First-principles data

FeIr<sub>3</sub> [P4/mmm, no. 123], Sb substituting for Ir (Sb<sub>Ir</sub>) (site 2 of 2), 1 out of 24 / DFT-PBEsol / lattice constant a 3.795 Å / lattice constant c 3.765 Å / mean distance from the doped site to its 12 nearest neighbours 2.735 Å / change in volume per atom 1.402 %
RuIn<sub>3</sub>, (100) thin film, ≈10-Å-thick layer / DFT-PBEsol / lattice constant a 6.983 Å / lattice constant b 7.235 Å / mean distance to the nearest neighbour 2.656 Å / height between the outermost atoms 8.858 Å
LaIr<sub>2</sub>SnGe [Cmme, no. 67], Co substituting for Ir (Co<sub>Ir</sub>) (5-fold site), 1 out of 12 / DFT (r2SCAN) / lattice constant a 6.229 Å / lattice constant b 6.247 Å / lattice constant c 10.39 Å / mean distance from the doped site to its 5 nearest neighbours 2.392 Å / change in volume per atom -1.106 %
Zr<sub>2</sub>PtNi<sub>2</sub> [P4/mbm, no. 127], Pd substituting for Pt (Pd<sub>Pt</sub>), 1 out of 6 / DFT (r2SCAN) / lattice constant a 6.937 Å / lattice constant c 3.273 Å / mean distance from the doped site to its 14 nearest neighbours 2.994 Å / change in volume per atom 0.167 %
La<sub>2</sub>HfO<sub>5</sub> [C2/c, no. 15], Cl substituting for O (Cl<sub>O</sub>) (site 1 of 3), with 2.5% chlorine / hybrid DFT (HSE06) / lattice constant a 11.73 Å / lattice constant b 5.632 Å / lattice constant c 7.999 Å / mean distance from the doped site to its 2 nearest neighbours 2.536 Å / change in volume per atom 1.971 %
CdTe, Si substituting for Te (Si<sub>Te</sub>), with 6.25% silicon / DFT (r2SCAN) / lattice constant a 6.519 Å / mean distance from the doped site to its 4 nearest neighbours 2.560 Å / change in volume per atom -1.803 %
ScWF<sub>6</sub> [Fm-3m, no. 225] / DFT (r2SCAN) / lattice constant a 8.119 Å
Ge<sub>2</sub>N<sub>2</sub>O [Cm, no. 8], As substituting for Ge (As<sub>Ge</sub>), 1 out of 12 / hybrid DFT (HSE06) / lattice constant a 5.769 Å / lattice constant b 9.417 Å / lattice constant c 5.136 Å / mean distance from the doped site to its 4 nearest neighbours 1.881 Å / change in volume per atom 0.305 %